Simulation summary

hydroxylated monoclinic HfO$_2$ ($\bar{1}$11) facet with 2.3 terminal OH and 2.3 μ-OH groups per nm², F atom (in F5W; bonded to W; F-W 1.84 Å) of the adsorbed product of the step O-H* + WF6 → O-WF5* + HF, at a coverage of 0.76/nm² by r2SCAN ΔSCF on r2SCAN+rVV10 geometries (remark: its lab check passed, but had no case like this; the product may have lower forms) → F 1s core-level binding energy (CLBE, from the surface's pre-adsorption vacuum level, aligned to one measured peak) 690.23 eV
dimerized Si(100) (2×1) with a monolayer of F, one on each dimer atom, surface F atom (bonded to Al of the adsorbate; 1.2 Å below the adsorbate-free surface's top heavy atom) beside reacted AlMe2(OiPr) (turned into C5H13AlFO (with F from the slab, on Si)), at a coverage of 0.85/nm² by HSE06 ΔSCF on r2SCAN+rVV10 geometries (remark: its lab check passed, but had no case like this; other products may be lower) → F 1s core-level binding energy (CLBE, from the surface's pre-adsorption vacuum level, aligned to one measured peak) 690.45 eV
amorphous Al$_2$O$_3$ with 7.2 OH groups/nm², F atom (bonded to C; one of 2 alike) of intact adsorbed CF2, at a coverage of 0.90/nm² by PBEsol ΔSCF on r2SCAN+rVV10 geometries (remark: its lab check passed, but had no case like this; one small patch, and a learned potential made the glass; the surface is metastable, as it has a lower form; at best metastable, as a reacted form is lower; a bond of the surface opens) → F 1s core-level binding energy (CLBE, from the surface's pre-adsorption vacuum level, aligned to one measured peak) 690.94 eV
α-cristobalite SiO$_2$(101) slab with single (Q3) silanols at a coverage of 4.9 nm⁻², F atom (in F4HW; bonded to W; accepting an H bond from O; one of 4 alike) of the adsorbed product of the step O-WF5* + Si2H6 → O-WHF4* + SiH2(SiH3)F (earlier: WF6 binds at O-H and loses F as HF), at a coverage of 0.61/nm² by r2SCAN ΔSCF on r2SCAN+rVV10 geometries (remark: its lab check passed, but had no case like this; the product may have lower forms; less sure, as electrons probably drifted into a level that the hole pulls down) → F 1s core-level binding energy (CLBE, from the surface's pre-adsorption vacuum level, aligned to one measured peak) 690.98 eV